| crystal | space group | functional | calculated minimum direct band gap [eV] |
|---|---|---|---|
| Be3Zn3S4Se2 | Cm | HSE06@PBE | 3.955 |